Calculated properties

compound	symmetry	system	functional	energy of substitution [eV]
H-type La2Si2O7	P-1	Lu substituting for La (site 1 of 4), 1 in 8	r2SCAN meta-GGA	0.85